DFT results

Compound & Case & Method & Remark & Height of Ni above the clean surface's top atoms [Å] & Displacement of Ni from the lattice site [Å] & Distance from Ni to the nearest Si [Å] & Distance from Ni to the nearest Ti [Å] & Bader charge of Ni [e] & Largest displacement of a host atom [Å] \\
\hline
Ni in place of one Si atom 5.4 Å below the Si-terminated C49-TiSi2(021) surface & axes a < c < b & rev-vdW-DF2 & the real surface would probably be partly covered by its own adatoms; not fully relaxed & -5.48 & 0.13 & 2.28 & 2.61 & -0.76 & 0.27 \\